Computed values

1. Au₁₄InZn (P4/mmm), Pd_Au (site 2 of 5), 1 in 28: DFT (r2SCAN) substitution energy E_sub -0.3 eV
2. Au₉Ti (C2/m), Cd_Au (site 2 of 5), 1 in 27: GAM (remark: doubtful: it includes the strain energy of another functional's geometry) substitution energy E_sub -0.4 eV
3. HfN₂Zn (I4̄2d), C_N, 1 in 16: DFT (r2SCAN) substitution energy E_sub 4.0 eV
4. CsCaInBr6 (P312), K substituting for Cs, 1 in 6: DFT (r2SCAN) substitution energy E_sub 0.3 eV
5. B₈Co₃Fe₅ (Cm), Pt_Co (site 1 of 2), 1 in 6: DFT (r2SCAN) (remark: doubtful) substitution energy E_sub 1.0 eV
6. AlFe₂W (P4/mmm), Sn_Al, 1 in 8: SevenNet-0 (machine-learned potential) substitution energy E_sub 1.3 eV
7. Al₆TaV (P4/mmm), Ti_Ta, 1 in 4: PET-OMAD-S (machine-learned potential) substitution energy E_sub -0.4 eV
8. As₄Cu₂Mg₂Sr₃ (P3̄m1), In_Mg, 1 in 8: DFT-PBEsol substitution energy E_sub 1.5 eV
9. AsCo₂PSr (I4mm), Ir_Co, 1 in 10: DFT-PBEsol substitution energy E_sub 0.1 eV
10. AlGaSe₃TeZn (P1), As_Te, 1 in 5: r2SCAN+D3(BJ)-ATM (remark: doubtful: it includes the strain energy of another functional's geometry) substitution energy E_sub 1.2 eV
11. GaMgPt₂ (I4/mmm), Zn_Mg, 1 in 8: DFT-PBEsol substitution energy E_sub 0.7 eV
12. gallium monosulfide (R3̄m), Pb_S, 1 in 14: rVV10 substitution energy E_sub 3.4 eV